{"formula": "amorphous mixed oxide of indium, gallium and zinc in the atomic proportions 1:3:6", "case": "Zn atom (bonded to 4 O; 3.09 Å from the defect) at interstitial H (charge +1; as a hydroxyl; nearest metals Zn at 2.4 Å, Zn at 2.4 Å, Zn at 2.5 Å, In at 2.8 Å and Ga at 2.8 Å)", "xc": "HSE06 on r2SCAN geometries", "remark": "such values missed their lab check; a learned potential made the glass; includes a lasting rearrangement of the glass", "⁶⁷Zn C_Q [MHz]": -17.2}
{"formula": "adsorbate-free Si0.25Ge0.75(001)-2×1", "case": "band of the Si-H stretch of SiH2 bonded to C and Si (2 modes per cell) at the reacting site after the step SiH3CH3(g) → SiH2CH3* + H* (at the two atoms of one dimer (bare Si and bare Si)), cell area 2.5 nm²", "xc": "rev-vdW-DF2", "remark": "not checked against measurements; the product may have lower forms", "absolute IR intensity A per cell (E-field perpendicular to the surface) [km/mol]": 25}
{"formula": "wurtzite AlN", "sg": "No. 186", "case": "zinc replacing aluminum paired with yttrium replacing aluminum, charge 0, spin 1/2, about Cs symmetry, nucleus: Zn with 4 N at 1.97 to 2.07 Å, part of the defect, 2.07 Å from the atom with the most spin", "xc": "DD-PBE0 on HSE06 geometries", "CQ(⁶⁷Zn) [MHz]": 31.8, "Voronoi atomic spin population ρ [electrons]": 0.033}
{"formula": "amorphous-state GaF3", "case": "ligand transfer F* + SiCl2(CH3)2 → Cl* + SiFCl(CH3)2, which hands Cl to a top Ga atom (originally bonded to 5 F), 1.39 nm² surface cell", "xc": "r2SCAN+rVV10", "remark": "this method missed its lab check on barriers; one site of one small amorphous model", "activation energy from the adsorbed state [eV]": 0.34, "ETS − E_separated reactants [eV]": -0.33, "ETS − E_products(ads) [eV]": 0.91}
{"formula": "Se vacancy with added O near the interface of amorphous Al2O3 on monolayer WSe2", "case": "at a depth of 1.6 Å in single-layer WSe2 from interface 1", "xc": "r2SCAN+rVV10", "remark": "one site in one model; includes a wider rearrangement of the stack; not checked against measurements", "E_pass with O2 molecules, EF at midgap of monolayer WSe2, negative means exothermic [eV]": -4.70, "passivation reaction energy (negative if exothermic) from H2O, releasing H2 (Fermi level at mid-gap of monolayer WSe2) [eV]": -2.21}
{"formula": "Zn-substituted SrHfO3 perovskite (1 Zn replacing Hf, 1 O vacancy, 8-f.u. cell)", "case": "most stable of the configurations tested, unstressed, P1 space group", "xc": "r2SCAN+rVV10", "remark": "not checked against measurements", "avg. bond distance for Sr [angstrom]": 2.687, "minimum bond length around Sr [angstrom]": 2.495, "ECoN(Sr)": 8, "largest Sr displacement magnitude u_max from ideal positions [angstrom]": 0.22, "avg. bond distance for Hf [angstrom]": 2.065, "minimum bond length around Hf [angstrom]": 1.889}
{"formula": "indium zinc oxide (amorphous, 1 In per 5 Zn)", "case": "Zn atom (neighbours O at 1.93, 1.98, 2.00 and 2.06 Å; nearest metal Zn at 2.76 Å), defect-free, melt-quenched sample 5", "xc": "LAK ΔSCF on r2SCAN geometries", "remark": "not checked against measurements; a learned potential made the glass", "ΔBE(Zn 2p) relative to the Zn mean in the defect-free film [eV]": -0.07}
{"formula": "cubic Y2O3", "sg": "No. 206", "case": "chlorine replacing oxygen, total magnetic moment 0 μB for q = +1 and 1 μB for q = 0", "xc": "HISS", "remark": "such values missed their lab check", "E(q = +1, Req of q = 0) − E(q = +1, Req of q = +1) [eV]": 1.39, "S (q = +1, from the q = 0 geometry)": 36, "effective harmonic phonon energy of the q = +1 potential energy curve in the +1/0 configuration coordinate diagram [meV]": 34, "effective harmonic phonon energy of the q = 0 potential energy curve in the +1/0 configuration coordinate diagram [meV]": 35}
{"formula": "wurtzite GaN", "sg": "No. 186", "case": "fluorine interstitial paired with germanium replacing gallium, charge +1, spin 1/2, about C1 symmetry, nucleus: Ga with 4 N at 1.94 to 2.00 Å, 1.94 Å from the atom with the most spin", "xc": "HSE06", "remark": "this charge is never the stable one", "e²qQ/h for ⁶⁹Ga [MHz]": -18.1, "η_EFG": 0.44, "Voronoi atomic spin population ρ [electrons]": -0.007, "s-orbital spin population in the atom's PAW sphere [electrons]": -0.004, "l = 1 component of the spin population in the atom's PAW sphere [electrons]": -0.010, "atomic d spin population ρd (PAW sphere) [electrons]": 0.004}
{"formula": "dissociation of adsorbed Al(CH3)F into adsorbed Al(CH3) and F on the Al/Ru-terminated RuAl(110) surface", "xc": "r2SCAN+rVV10//rev-vdW-DF2", "remark": "the same calculation in rev-vdW-DF2 missed its lab check; the slab's lower magnetic state isn't used; the top lies below the separated reactants or products", "Ea from the adsorbed reactant [eV]": 0.50}
{"formula": "one Re atom on free-standing monolayer 1T-ZrS2 with two S vacancies, one in each face and as close as they can be", "case": "at the transition state for passing through", "xc": "r2SCAN+rVV10", "perpendicular distance from the mid-plane of the sheet [angstrom]": 0.07, "net Bader charge of Re [e]": -0.45, "shortest Re-S distance [angstrom]": 2.37, "shortest Re-Zr distance [angstrom]": 2.44, "E_def(sheet) [eV]": 1.71}
{"formula": "O interstitial near the SiO2/4H-SiC(11-20) interface", "case": "amorphous SiO2 layer, 0.0 Å away from interface 1, bonded to 3 silicon atom(s) when the charge is +2 and 2 when it is -2", "xc": "HSE06", "remark": "one site in one model; the defect moves or rebonds away from this site; its depth differs with its charge", "net spin moment of the cell at charge +1 [μB]": 1, "d_min of the O atom (bond to Si, q = +1) [angstrom]": 1.790, "intrinsic atomic orbital (IAO) partial charge of O in charge state +1 [e]": -0.80, "largest atomic Hirshfeld spin population, on C, charge state +1 [μB]": 0.41}
{"formula": "In4AsP3", "sg": "No. 215", "case": "platinum interstitial, atomically ordered alloy", "xc": "r2SCAN+rVV10 with HSE06 band edges", "remark": "a lower state may be missing", "highest stable charge state [e]": 1, "lowest stable charge state [e]": 0.00}
{"formula": "oxidation of the Si–Si bond in the silicon cluster model Si(OH)3–SiH(SiH3)2 by aqueous peracetic acid", "case": "stepwise oxidation mechanism, 3 additional explicit waters, etchant concentration 1 mol/L", "xc": "ωB97M-V/C-PCM//B3LYP-D4", "remark": "this method missed its lab check; in ωB97M-V/SMD it lies below a neighboring minimum, so is no barrier from that side", "relative Gibbs energy of TS2 (hydrogen transfer, 25 °C, separated reactants as zero) [kJ mol⁻¹]": 53.3}
{"formula": "N2 on the hfac-covered Rh(111) surface (1.3 hfac nm⁻²)", "case": "1.57 nm² cell, hfac: hexafluoroacetylacetonate", "xc": "rev-vdW-DF2", "remark": "this method missed its lab check on clean surfaces; the clean surface's cell may differ in width", "adsorption energy penalty vs. the clean surface (positive = weaker binding) [eV]": -0.06}
{"formula": "holmium-doped HfO2 in the polar Pca2_1 phase, Ho on 18.8% of cation sites with compensating V_O on 4.69% of O sites", "case": "no applied stress, one SQS realization with cell contents Hf26Ho6O61", "xc": "r2SCAN", "remark": "not checked against measurements; the polar phase is strongly distorted", "tr(ε∞)/3": 4.54}
{"formula": "bare (10-10) face of beta-Si3N4", "case": "C atom (bonded to 3 H and Si; C-Si 1.83 Å; one of 2 alike) of intact adsorbed SiMe3Cl, adsorption density 0.76 nm⁻²", "xc": "r2SCAN ΔSCF on r2SCAN+rVV10 geometries", "remark": "its lab check passed, but had no case like this; at best metastable, as a reacted form is lower", "binding energy Eb of the carbon 1s level with respect to the vacuum level of the surface without adsorbates (calibrated to one measured line) [eV]": 290.13}
{"formula": "vacant As site close to the coherent, pseudomorphic In0.5Al0.5As/In0.5Ga0.5As(001) interface", "case": "in the In0.5Ga0.5As, 9.5 Å away from interface 2, site bonded to 2 gallium and 2 indium atoms", "xc": "TASK", "remark": "one site in one model; one charge is only metastable; not converged with the cell's size; the same calculation in HSE06 missed its lab check", "thermodynamic charge transition level ε(-1/-2) referenced to the In0.5Ga0.5As valence band maximum [eV]": 1.11}
{"formula": "bare bixbyite In2O3(111)", "case": "surface In atom (bonded to 5 O, and to F of the adsorbate; 0.9 Å below the adsorbate-free surface's top heavy atom) beside reacted WF6 (split into F5W (on In and O) and F (on In)), coverage 0.56 per nm²", "xc": "r2SCAN+rVV10", "remark": "other products may be lower", "d_min(In–O) [angstrom]": 2.12, "maximum In–O bond length [angstrom]": 2.23, "length of the In-F bond to the adsorbed species [angstrom]": 2.22}
{"formula": "aqueous reaction of H3PO4 with Si(NH2)2(OH)–NHSiH3 (a molecular model of silicon nitride) to cleave the Si–N linkage", "case": "1 M etchant, 4 more waters treated explicitly, associative channel", "xc": "B3LYP-D4/C-PCM", "remark": "this method missed its lab check; probably overstates the barrier, as another protonated group would leave first; ωB97M-V's Si-N barriers are far below those from measured etch rates", "increase in Gibbs energy at 25 °C across the pair of points setting the barrier in ωB97M-V [kJ mol⁻¹]": 43.9}
{"formula": "4H-SiC", "case": "oxygen interstitial paired with magnesium replacing silicon, lowest-energy configuration for each charge state", "xc": "HSE06", "remark": "not checked against measurements", "V_rel (q = -1, EF = VBM) [Å³]": 16.7, "charge-state -1 relaxation volume, Fermi level pinned to the conduction band edge [Å³]": 16.3, "strain derivative of the defect formation energy, dE_f/dε, for biaxial tension in the (001) plane, q = -1, EF at the VBM [meV/%]": -313, "dE_f/dε for uniaxial stress ∥ [100] (ε > 0 in tension, q = -1, EF = E_VBM, min. over orientations) [meV/%]": -140, "upper limit over orientations of the formation energy vs. tensile strain slope, uniaxial stress along [100], charge -1, Fermi energy at the valence band edge [meV/%]": -90}
{"formula": "ZrHfO4", "sg": "No. 7", "case": "tungsten replacing hafnium paired with magnesium replacing hafnium, polar orthorhombic phase, Hf and Zr in alternate (001) planes, charge +1, spin 1/2, about C1 symmetry, nucleus: Zr with 7 O at 2.02 to 2.28 Å, 2.28 Å from the atom with the most spin", "xc": "DD-PBE0 on HSE06 geometries", "CQ(⁹¹Zr) [MHz]": -33.9, "Voronoi atomic spin population ρ [electrons]": -0.011}
{"formula": "perovskite-type BaTiO3 in which zinc replaces 1 of the barium atoms in 8 formula units", "case": "SG P4mm, σij = 0, pseudocubic a ≤ b ≤ c", "xc": "r2SCAN+rVV10", "remark": "this method missed its lab check; the cell is polar, so this may be a frozen ferroelectric's response", "frequency of the soft mode polarized along a [cm⁻¹]": 80, "polar soft-mode frequency ωSM along b [cm⁻¹]": 80, "ω_soft (E ∥ c) [cm⁻¹]": 170, "soft-mode fraction of the ionic dielectric constant along a": 0.52, "Δε_soft/ε_ion along b": 0.52, "soft-mode dielectric strength normalised to the sum over all polar phonons (E ∥ c)": 0.38}
{"formula": "diamond(111), with one H on each top C atom", "case": "etch step (*C)3CH + NF2(g) → (*C)3C• + NHF2(g) (NF2• taking H), 0.88 nm² cell", "xc": "HSE06-D3(BJ)//r2SCAN+rVV10", "remark": "this method missed its lab check on barriers; a state is metallic, and so sensitive to the k-mesh; its electronic state is in doubt; semilocal DFT tends to lower or remove radicals' barriers", "activation energy from the adsorbed state [eV]": 1.02, "overall Ea (max. rise from any state to a later one, incl. desorption) [eV]": 1.24}